Simulation summary

Compound	Space group	Method	Remark	Net moment [μB per atom]	experiment
indium antimonide-IV	Cmcm, No. 63	r²SCAN+rVV10	-	0.00	-
α-magnesium pyrovanadate	P2_1/c, No. 14	HSE06	-	0.00	-
Y3Ni4Ga4	I-43m, No. 217	r2SCAN	-	0.14	-
NaGd2Se3	Immm	r2SCAN	-	0.00	-
Y2SiCl2	R-3m, No. 166	r²SCAN+D4	-	0.00	-
CrSF	Pmmn, No. 59	r²SCAN+rVV10	the magnetic order is undecided	0.00	-
wurtzite ZnO	P63mc	HSE06	-	0.00	ZnO (P63mc): saturation moment per atom 0.0045 μB (298 K, defect-induced magnetism, 480 nm thick film, maximum versus thickness; bulk is diamagnetic, SQUID magnetometry)
AuGe4	Ccce, No. 68	r2SCAN	-	0.00	-
Y4GeTe3	Pm-3m, No. 221	r2SCAN	-	0.00	-
kesterite Cu2BeSnS4	-	r²SCAN+rVV10	-	0.00	-
HfTa2Se6	C2/m, No. 12	r2SCAN	-	0.00	-
Ba4Ta2O9	P6_3/m, No. 176	r2SCAN	-	0.00	-